Calculated properties

- free pair of neutral potassium and lutetium atoms, lowest electronic state found, positive when Lu carries the partial positive charge: scalar-relativistic r²SCAN dipole moment at a separation of 1.3 Å 0.06 D, dipole moment at a separation of 1.4 Å -0.17 D, dipole moment at a separation of 1.5 Å -1.42 D, dipole moment at a separation of 1.6 Å -2.07 D, dipole moment at a separation of 1.8 Å -3.44 D, dipole moment at a separation of 2 Å -3.62 D
- Ta(NMe2)5 adsorbed on Si(100)-(2×1), with one OH and one H on each dimer, and every OH on the same side of the row, adsorbed without dissociation, 0.85/nm²: HSE06-D3//r²SCAN+rVV10 (remark: not checked against measurements) ΔE$_{ads}$ (negative means binding) -0.93 eV
- hydrogenated amorphous silicon carbonitride (SiCN:H) with 39% H (modelled as Si36N22C28H54), reaction Si-CH3 + HF → Si-F + CH4 of one molecule with one Si-CH3 bond, at one 1.87 Å bond picked as typical, with the attacked Si bonded to 1 H and 3 C, and the leaving C to 3 H and 1 Si at angles of 105°, 113° and 114° to the bond, in the product: r²SCAN+rVV10 (remark: the glass is a bond-switching model) distance from the molecule-derived F to the attacked Si site 1.62 angstrom
- amorphous Al$_{2}$O$_{3}$ with 7.2 OH per 100 Å² of surface, inhibitor layer of (dimethylamino)dimethyl(3,3,3-trifluoropropyl)silane (bound by SiMe2(C2H4CF3)(NMe2) + H* → SiC5H10F3* + C2H7N), 1.11 nm² supercell: ωB97M-V//r²SCAN+rVV10 (remark: r2SCAN+rVV10 missed its lab check on layers' densities and losses; one patch of a glass that a learned potential made; the slab has a lower form) reaction energy per added molecule from 0 to 0.9 per nm² -1.33 eV, reaction energy per added molecule from 0.9 to 1.8 per nm² -1.36 eV, reaction energy per added molecule from 1.8 to 2.7 per nm² -0.91 eV
- shorted capacitor of monoclinic (P21/c) Hf0.5Zr0.5O2 (001) between Si-ended CoSi2(001) electrodes, 8 cation planes thick, ordered alloy, clamped to the polar phase's lattice, twofold axis a along the polar phase's long axis, fluorite-type CoSi2 strained to fit the film, abrupt single-domain model: PBEsol on r²SCAN+rVV10 geometries (remark: not checked against measurements; the electrode is strained by up to 5.1%) energy difference ΔE with respect to the equivalent polar-film capacitor -30 meV per formula unit, part of the energy relative to the polar capacitor that comes from the two interfaces and the field 0.18 J/m²
- alpha-quartz SiO2 [P3221], vacancy of Si next to interstitial H, charge -2, spin 1/2, about C1 symmetry, nucleus: Si with 5 O at 1.63 to 1.87 Å, 1.64 Å from the atom with the most spin: DD-PBE0 on HSE06 geometries integrated spin magnetization in the atom's Voronoi volume -0.013 electrons
- H_i in a-InGaZnO$_{4}$ (quench rate 270 K/ps), charge +1, hydroxyl O bonded to Zn at 2.08 Å and In at 2.22 and 2.25 Å, next O at 2.07 Å from H: r2SCAN (remark: a learned potential made the glass; this method's wavenumbers just missed their lab check) ω(O-H), harmonic stretch 3620 cm^-1, oxygen–hydrogen bond length 0.971 angstrom, H Bader charge 0.60 e
- amorphous In-Ga oxide (In:Ga = 1:1), In atom (neighbours O at 2.03, 2.12, 2.13, 2.23 and 2.29 Å; nearest metal Ga at 3.09 Å; 2.73 Å from the defect) at interstitial H (charge +1; as a hydroxyl; nearest metals Ga at 2.4 Å, In at 2.7 Å, In at 2.8 Å, Ga at 3.1 Å and Ga at 3.3 Å): r2SCAN (remark: such values missed their lab check, which had only other elements; a learned potential made the glass) indium-115 quadrupolar coupling C_Q -154 MHz, η$_{Q}$ 0.61
- clean TiN(100) versus amorphous SiO$_{2}$ with a surface OH density of 4.1 per nm², initial uptake of tricarbonyl(trimethylenemethane)ruthenium after the inhibitor butyl(dimethylamino)dimethylsilane (100 Pa; a full layer wherever it stays), at 10 Pa precursor: transition-state theory on rev-vdW-DF2//r²SCAN+rVV10 (no better than guessing on published processes) (remark: this method missed its lab check on sticking probabilities; first steps on ideal surfaces, not a film's selectivity; one patch of a glass that a learned potential made; the limits are for a further step that takes 1 s or no time; the reference surface relaxed to a lower form; the slab has a lower form; this approach missed its lab check on selectivity; uptake on SiO2 is rough) lower limit of the base-10 logarithm of the rate of uptake on TiN(100) relative to that on SiO$_{2}$ at 150 °C 12.8, lower limit of the base-10 logarithm of the rate of uptake on TiN(100) relative to that on SiO$_{2}$ at 250 °C 8.1, lower limit of the base-10 logarithm of the rate of uptake on TiN(100) relative to that on SiO$_{2}$ at 350 °C 4.9, log10 of the TiN(100)/SiO$_{2}$ uptake rate ratio, upper limit, at 150 °C 23.3, log10 of the TiN(100)/SiO$_{2}$ uptake rate ratio, upper limit, at 250 °C 21.1, log10 of the TiN(100)/SiO$_{2}$ uptake rate ratio, upper limit, at 350 °C 19.6
- (Al, Ta) co-doped CaTiO$_{3}$ perovskite (1 Al and 1 Ta on Ti sites per 8 f.u.), most stable configuration found, cell and ions fully relaxed, P-1 symmetry: r²SCAN+rVV10 (remark: not checked against measurements) effective number of nearest neighbors around Ti 6, maximum Ti displacement from the ideal position 0.00 angstrom, average distance from Al to its bonded neighbors 1.915 angstrom, d$_{min}$ of Al bonds 1.908 angstrom, effective number of nearest neighbors around Al 6, maximum Al displacement from the ideal position 0.00 angstrom
- a-In–Ga–Zn–O with cation ratio In:Ga:Zn = 2:1:1, O atom (neighbours Ga at 1.97 Å (which has 4 O), Ga at 1.99 Å (4 O), Zn at 2.11 Å (4 O), In at 2.30 Å (6 O); 2.21 Å from the defect) at an O vacancy (charge +2; the missing O was bonded to 1 In, 1 Ga and 1 Zn; nearest metals Ga at 2.1 Å, Zn at 2.1 Å, In at 2.3 Å, In at 3.7 Å and In at 3.8 Å): r²SCAN ΔSCF (remark: not checked against measurements; a learned potential made the glass; without the cell's charged background, about 0.2 eV higher per unit of positive charge) E$_{B}$(O 1s) − ⟨E$_{B}$(O 1s, defect-free film)⟩ 1.11 eV
- Ni_Pd substitutional impurity in unsupported 2D penta-PdS$_{2}$: r²SCAN+rVV10 (remark: not checked against measurements) formation energy when neutral (from fcc Ni and fcc Pd) 0.08 eV
- amorphous In-Zn mixed oxide with a molar In-to-Zn ratio of 5:1, In atom (neighbours O at 2.12, 2.18, 2.22, 2.25 and 2.30 Å; nearest metal Zn at 2.88 Å; 1.95 Å from the defect) with the most spin in its sphere at an O vacancy (charge +1; the missing O was bonded to 1 In and 2 Zn; nearest metals Zn at 1.8 Å, In at 2.0 Å, Zn at 2.3 Å, In at 3.1 Å and In at 3.6 Å): HSE06 on r²SCAN geometries (remark: not checked against measurements; a learned potential made the glass; it may ionize in a larger cell; this method's Ga and In couplings were 30 to 70% too small in two measured radicals; the isotropic part lacks core polarization; this form is never the stable one in HSE06) ¹¹⁵In Fermi contact hyperfine coupling 2336 MHz, smallest-magnitude principal value of the ¹¹⁵In hyperfine tensor 2257 MHz, middle eigenvalue of the In-115 hyperfine matrix (ordered by magnitude) 2262 MHz, ¹¹⁵In HFCC (largest-magnitude principal component) 2489 MHz
- Ir(111), with a quarter layer of O in fcc hollows (2×2), intact adsorbed HCl, coverage 0.98 per nm²: r²SCAN on r²SCAN+rVV10 geometries (remark: at best metastable, as a reacted form is lower) Φ (with adsorbate) 5.29 eV
- cubic AlSb, Ni interstitial (Ni$_{i}$), charge state 0, 1×10²⁰ defects per cm³: PBEsol (partly with r²SCAN force constants) + T-matrix and Boltzmann transport (remark: the same calculation in r2SCAN missed its lab check) lattice thermal conductivity at room temperature with a boundary scattering length of 20 nm 3.62 W/mK, lattice thermal conductivity at room temperature with a boundary scattering length of 100 nm 7.10 W/mK, lattice thermal conductivity at room temperature with a boundary scattering length of 1000 nm 13.6 W/mK
- bare Ru(0001), reaction SiH2(NEt2)2 → SiH(NEt2)2* + H* (SiH2(NEt2)2 = bis(diethylamino)silane) at a full inhibitor layer of (dimethylamino)trimethylsilane (bound by SiMe3(NMe2) → SiC5H14N* + ½ H2; 1.9 per nm²), less one molecule per cell,, 1.57 nm² cell, gas at 10 Pa: transition-state theory on r²SCAN+rVV10 (remark: not checked against measurements; the inhibitors move aside, over an unknown barrier; with estimated vibrations) Arrhenius activation energy of the reaction from the adsorbed state at 250 °C 0.04 eV, log10 A (s⁻¹), reaction from the adsorbed state, 250 °C 13.1, lg(k/s⁻¹) for the reaction starting from the adsorbed state, 250 °C 12.7, log10(k$_{rev}$/s⁻¹) at 250 °C 11.9, log10 of the reaction probability at 250 °C 0.0
- reaction iPr-dad* → CH3CH(CH3)NCHCH* + CH3CH(CH3)N* on Si-terminated NiSi2(111), iPr-dad: 1,4-diisopropyl-1,4-diazabutadiene: harmonic transition-state theory on optB88-vdW//rev-vdW-DF2 (remark: the same calculation in rev-vdW-DF2 missed its lab check on barriers) lg(k$_{fwd}$/s⁻¹) at 200 °C -2.3, lg(k$_{fwd}$/s⁻¹) at 300 °C 0.3, lg(k$_{fwd}$/s⁻¹) at 400 °C 2.1, log10 of the backward rate constant in site⁻¹ s⁻¹ at 300 °C and unit coverages 2.9, log10 γ at 300 °C, γ = reaction probability per gas-surface collision 0.0
- hydroxylated monoclinic HfO2(-111), with 2.3 terminal OH and 2.3 bridging OH per nm², band of the Hf-O stretch of OH bonded to Hf (mixed with the torsion of OH bonded to Hf; one mode per cell) at the reacting site before the step O-H* + SiMe3(NMe2) → O-SiMe3* + HNMe2, 1.3 nm² cell: r²SCAN+rVV10 average length of the stretching bonds 2.037 angstrom, interatomic force constant along the bond axis, from the Cartesian Hessian 12.6 eV/Å², band composition (share of the assigned motion) 71 %
- the Σ77 (8-23)[11-2] symmetric tilt grain boundary in CsCl-type IrAl: PBEsol (remark: not checked against measurements) grain boundary energy 1.559 J/m^2
- an α-In2Se3-type monolayer of In2S3, at +2% biaxial strain, relaxed from a polar start, fourfold metal below and sixfold above: HSE06 on r²SCAN+rVV10 geometries (remark: not checked against measurements) calculated E$_{g}$ 1.97 eV
- C-doped InP (F-43m, 6.25% of In sites substituted, 1.2×10²¹ cm⁻³), periodic array of neutral dopants, at the undoped r2SCAN+rVV10 lattice, site symmetry 3m, no spin-orbit coupling: r2SCAN (remark: not checked against measurements; another form is close in energy, and other methods may prefer it) doping-induced valence band edge shift (aligned at the host cores) 0.025 eV, valence-band-edge spectral weight after doping 71 %, C-projected weight of the valence-band edge 2.2 %, VBM spin splitting (minority − majority) -0.073 eV, conduction-band shift ΔE$_{c}$ relative to the undoped crystal, aligned at the host cores -0.399 eV, remaining spectral weight at the bottom of the conduction band 51 %
- amorphous Si$_{3}$N$_{4}$, surface groups: 4.3 NH$_{2}$/nm² + 4.3 NH/nm², bis(ethylcyclopentadienyl)ruthenium adsorbed on a full inhibitor layer of HCOOH (bound by HCOOH + NH2* → CHO2* + NH3; 4.3 per nm²), less one molecule per cell,, supercell area 1.16 nm², p$_{gas}$ = 10 Pa: transition-state theory on optB88-vdW//r²SCAN+rVV10 (remark: not checked against measurements; crowded by its periodic images; one patch of a glass that a learned potential made; the slab has a lower form; with estimated vibrations) log10 of the equilibrium fractional coverage of the molecular (non-dissociated) precursor state at 250 °C, ignoring its reactions -3.0
- B-doped silica glass with B/Si = 4/15 (simulated as Si$_{30}$B$_{8}$O$_{72}$), reaction Si-O + HF → Si-F + H-O of one molecule with one Si-O bond, one site chosen for a low-lying TS, d(Si–O) = 1.62 Å, ∠Si–O–Si = 130°, 4 O on the attacked Si, 2 Si on the leaving O: r²SCAN+rVV10 (remark: the glass is a bond-switching model; the attacked bond doesn't fully break) ΔE$_{ZPE}$ at the TS (vs. free gas + empty glass) 0.00 eV, zero-point energy correction to the reaction energy (relative to the free gas and the empty glass) 0.10 eV
- N in place of O in the a-ZrO$_{2}$ stack between TiN(001) electrodes, with an added 5.2 O/nm², 2.0 angstrom from the electrode's outer atomic plane at interface no. 1, bonding partners 1 Ti and 2 Zr, 8.6×10¹³ per square centimetre: LAK (remark: one site in one model; only its sign was checked against measurements) electron barrier shift (positive for an increase in effective work function) 0.12 eV
- oxygen vacancy in amorphous In–Ga–Zn–O (In:Ga:Zn = 3:1:1), realization no. 5 of the 168-atom cell, electron chemical potential at the CBM, atomic reference ½O$_{2}$: HSE06 (remark: a learned potential made the glass; not checked against measurements; corrected for the glass's own relaxation) formation energy of the most stable site plus percolation barrier for migration, charge +2 2.97 eV
- wurtzite AlN with Sc on an Al site paired with a vacant N site at the 180° domain wall on (21-30), IDB* structure, kink-kink separation 2.5 cells, kink-mediated wall motion using the existing kinks, charge q = +1, defect at (0.333, 0.667, 0) + (0.667, 0.333, 0) in nonpolar-parent fractional coordinates, areal density 1/(82 Å²) on the wall: HSE06 on r²SCAN+rVV10 geometries (remark: not checked against measurements) E$_{b}$ of the pristine domain wall (same wall area) 1.011 eV
- (Mg, La) co-substituted perovskite CaTiO$_{3}$ (1 Mg on Ti sites and 2 La on Ca sites per 8 formula units), lowest-energy configuration found, zero stress, space group P1, pseudocubic axes with a ≤ b ≤ c: PBEsol on r²SCAN+rVV10 geometries (remark: not checked against measurements) mean Ca Born charge Z* parallel to a 2.45 e, average Born effective charge of Ca along the b axis 2.62 e, Born effective charge along c averaged over all Ca ions 2.48 e, mean La Born charge Z* parallel to a 4.28 e, average Born effective charge of La along the b axis 3.91 e, Born effective charge along c averaged over all La ions 4.22 e
- Mo(321) with adsorbed C$_{2}$H$_{2}$: detailed balance with unit sticking on r²SCAN+rVV10//rev-vdW-DF2 (remark: the same calculation in rev-vdW-DF2 missed its lab check on binding energies) log10 k$_{des}$ (s⁻¹) at 200 °C -27.1, log10 k$_{des}$ (s⁻¹) at 300 °C -19.4, log10 k$_{des}$ (s⁻¹) at 400 °C -14.0
- gas-phase dissociative electron attachment e⁻ + Hdmap → CH2NMe2 + CH3CHOH⁻, parent molecule: 1-dimethylamino-2-propanol: PBE0-D3(BJ)//ωB97X-D3(BJ) (remark: not checked against measurements) thermodynamic threshold (T = 0 K) 3.66 eV
- pre-reaction adduct in the vapor-phase ligand substitution NbBr$_{5}$ + SiH$_{3}$N(CH$_{3}$)$_{2}$ → Nb(N(CH$_{3}$)$_{2}$)Br$_{4}$ + SiH$_{3}$Br, multiplicity = 1: r²SCAN-D4//ωB97X-D3(BJ) (remark: not checked against measurements) enthalpy change from the free reactants at 298 K -51.7 kJ/mol
- O adsorbed on the Co/Si-terminated CoSi(100) surface with 13.7 preadsorbed Si atoms per nm², surface cell area 1.17 nm²: optB88-vdW//rev-vdW-DF2 (remark: the same calculation in rev-vdW-DF2 missed its lab check on clean surfaces) formation energy with H$_{2}$O(g) and H$_{2}$(g) as reference states -1.63 eV, adsorption energy difference from the bare surface (positive if weaker) -1.06 eV
- RhAl [#221], W at the Al position (W$_{Al}$): PBEsol (remark: not checked against measurements) formation energy relative to the most stable W site in the extreme Rh-rich limit, where a native defect has zero formation energy 0.00 eV, formation energy relative to the most stable W site in the extreme Al-rich limit, where a native defect has zero formation energy 2.30 eV, formation energy relative to the most stable W site, at the midpoint of the chemical potential range 0.46 eV